Computed values

diamond (C), Sn(C)–B(C) pair, trigonal C_3v center, charge q = 0
functional: PBEsol at r2SCAN's lattice
average B–C bond length over 3 bonds to the defect B: 1.534 Å